DFT results

With r2SCAN+rVV10, we obtain for adsorbed CH2F2 on hydroxylated anatase-TiO2(001), 4.7 terminal OH/nm² (adsorbed without dissociation, 0.78/nm²) (remark: the real surface's reconstruction is left out) a shortest nonbonded F···Ti distance between adsorbate F and surface Ti of 3.12 angstrom, a largest change in d(C–F) from the free to the adsorbed molecule of 0.019 angstrom and a largest change in d(C–H) from the free to the adsorbed molecule of -0.002 angstrom.
With r2SCAN+rVV10, we obtain for XeF2 adsorbed on TiN(111), with a full layer of O in the places of the next N (coverage 1.08 per nm², intact) (remark: an idealized termination; at best metastable, as a reacted form is lower in r2SCAN+rVV10) a shortest nonbonded F···Ti distance between adsorbate F and surface Ti of 3.28 angstrom and a largest change in d(Xe–F) from the free to the adsorbed molecule of 0.008 angstrom.